First-principles data

Experiment gives LiInTe2 (chalcopyrite, I-42d) a band gap of 1.46 eV.
Q: What does HSE06 give for lithium indium telluride in Pnnm?
A: The calculated band gap is 0.69 eV.